[PBEsol ΔSCF on r2SCAN+rVV10 geometries] wurtzite ZnO(10-10) fluorinated to 11.9 F/nm², surface Zn atom (bonded to O and 2 F, and to O of the adsorbate; 0.9 Å below the adsorbate-free surface's top heavy atom) beside intact adsorbed EtOH, coverage 0.75 per nm² (remark: its lab check passed, but had no case like this; the surface is metastable, as it has a lower form): binding energy offset of the zinc 2p3/2 photoemission peak from the substrate's own peak = -0.06 eV